First-principles data

monoclinic Ba2P2Se6 (P2_1/c, No. 14) was studied in r²SCAN with independent particles and HSE06's gap, where its electronic permittivity by independent particles equals 5.63, its Abbe number equals 12.3, its spread of the onset of absorption between polarisations equals 0.08 eV, its limiting solar efficiency of a film 500 nm thick equals 2.0 % and its absorption coefficient at 589 nm equals 0.00 per μm.
monoclinic SbTeI (C2/m, No. 12) was studied in r²SCAN+rVV10 with independent particles and HSE06's gap, where its electronic permittivity by independent particles equals 11.73, its spread of the onset of absorption between polarisations equals 0.20 eV and its absorption coefficient at 589 nm equals 11.76 per μm.